First-principles data

| crystal | method | vibrational free energy (50 K) [meV/atom] | vibrational free energy (100 K) [meV/atom] | vibrational free energy (200 K) [meV/atom] | vibrational free energy (298 K) [meV/atom] | vibrational free energy (600 K) [meV/atom] | vibrational free energy (1000 K) [meV/atom] |
|---|---|---|---|---|---|---|---|
| kesterite-type Cu2ZnGeSe4 | r²SCAN | 27 | 23 | 1 | -32 | -176 | -426 |